Calculated properties

Calculations on gaseous SbEt2 (name: diethylantimony) with ωB97X-D3(BJ) yield a Sb–C distance (center to ligand) of 2.155 angstrom and a C-Sb-C bond angle of 95 °. Calculations on gaseous Sb(CF3)⁺ (doublet, cation of: (trifluoromethyl)antimony) with ωB97X-D3(BJ) yield a Sb–C distance of 2.150 angstrom. Calculations on gaseous Sb(vinyl)Cl2⁺ (doublet, cation of: dichloro(vinyl)antimony) with ωB97X-D3(BJ) yield a Sb–C distance (center to ligand) of 2.105 angstrom, a Sb–Cl distance (center to ligand) of 2.253 angstrom, a θ_C-Sb-Cl of 107 ° and a Cl-Sb-Cl bond angle of 106 °. With PBE0-D3(BJ), we obtain for gaseous SbMe2(OiPr) a d_Sb-C (central atom-ligand bond) of 2.149 angstrom, a d_Sb-O (central atom-ligand bond) of 1.979 angstrom, an intrinsic atomic orbital charge on the central Sb of 0.98 e and a Bader charge of the central Sb atom of 1.35 e.